Calculated properties

When the (110) facet of Heusler Co₂FeGa is calculated with r²SCAN, the electron work function is 4.7 eV.